Q: What does WC give for the (11$\bar{2}$0) surface of rhombohedral CdHgTe$_2$ (R3m) (film thickness 9.2 Å) (remark: doubtful: it includes the strain energy of another functional's geometry)?
A: The surface energy γ is 0.27 J/m².

Q: What does vdW-DF-cx give for triclinic O$_8$W$_3$Zr (P1)?
A: The density of states within about 0.4 eV of the Fermi energy is 0.407 states/eV per atom.

Task: estimate the PW91 result for a substitutional antimony impurity at the tungsten site (SbW) in a sheet of SeTeW (1 in every 12 substituted) (remark: doubtful).
Answer: work function φ 4.93 eV

Q: What does r2SCAN+SOC give for a substitutional bismuth impurity at the antimony site (BiSb) in tetragonal N$_2$SbTh$_2$ (I4/mmm) (-2% (001) epitaxial strain, dopant fraction 1/5) (remark: doubtful: it includes the strain energy of another functional's geometry)?
A: The ΔE$_{sub}$ is 0.08 eV.

Q: What does PBEsol give for the (11$\bar{2}$0) surface of rhombohedral GaInPSb (R3m) (film thickness 8.4 Å)?
A: The surface energy γ is 0.32 J/m².

Task: estimate the PBEsol result for the (0001) surface of hexagonal zinc metatitanate (film thickness 13.8 Å).
Answer: surface energy γ 0.64 J/m²

Task: estimate the HSE06 result for an atomically thin sheet of ordered InTe0.5Se0.25S0.25 (Cm) (2 layers) (remark: doubtful).
Answer: IP 5.40 eV

Q: What does PBE give for a substitutional arsenic impurity at the sulfur site (AsS) in a sheet of germanium monosulfide (1 in every 16 substituted)?
A: The work function φ is 4.69 eV.